First-principles data

compound & case & functional & remark & ΔE$_{uptake}$ of the ligand [eV] \\
\hline
alpha-AlF$_3$ (01$\bar{1}$2), 6-fold coordinated site & reaction Al* + F* + HCl(g) → AlCl* + HF(g) at a top Al atom (originally bonded to 6 F), A = 1.92 nm² per surface cell & r2SCAN+rVV10 & not checked against measurements & 0.35 \\
F-terminated m-ZrO$_2$($\bar{1}$11) (18.0 F nm⁻²) & reaction Zr(acnac)2* + F* + Hacnac(g) → Zr(acnac)3* + HF(g) (acnac = 4-iminopent-2-en-2-olate) at a top Zr atom (originally bonded to 6 F; already out on the surface, 6.4 Å from its lattice site), with surface reconstruction, 1.33 nm² surface cell & HSE06-D3(BJ)//r2SCAN+rVV10 & not checked against measurements; crowded by its periodic images; includes a rearrangement of the surface; the last uptake includes an O atom's return to its site; the surface has many rebuilt forms, and lower ones may exist; the surface is metastable, as it has a lower form & 0.46 \\